Computed values

crystal; symmetry; functional; spin polarisation of the current, negative for the minority spin [%]; lowest plasma frequency of any direction [eV]; highest plasma frequency of any direction [eV]; resistivity times mean free path [10⁻¹⁶ Ω m²]; resistivity times mean free path, along the best axis [10⁻¹⁶ Ω m²]; resistivity times mean free path, along the worst axis [10⁻¹⁶ Ω m²]
tetragonal intermetallic MoSn₂; I4/mmm, No. 139; r2SCAN meta-GGA; 0.00; 1.14; 1.44; 117.3; 103.9; 125.4
tetragonal RbBa₂Bi₂O₇ (rubidium barium bismuth oxide); I4/mmm, No. 139; r2SCAN meta-GGA; 0.00; 0.45; 2.88; 59.9; 41.8; 463.1